Crystal & Space group & Case & Theory & Remark & Substitution energy [eV] \\
\hline
indium bismuth oxide (InBiO₄) & No. 13 & Zn on the In site, on 1 of 4 sublattice sites & LDA & doubtful: it includes the strain energy of another functional's geometry & 2.73 \\
zirconium titanium nitride (Zr₃TiN) & No. 166 & C on the N site, on 1 of 7 sublattice sites & SevenNet-0 (machine-learned potential) & - & 2.13 \\
NbW₃S₆Se₂ & No. 44 & Bi on the Se site, on 1 of 4 sublattice sites & r²SCAN+D3(BJ) & - & 2.36 \\
SrPt₄Ga₂Al intermetallic & No. 166 & Na on the Sr site, on 1 of 4 sublattice sites & PET-OMAD-S (machine-learned potential) & - & 1.74 \\